Computed values

With r2SCAN+U, we obtain for Ba2MnO3 in C2/c a lowest optical vibration at Γ of 56 cm⁻¹.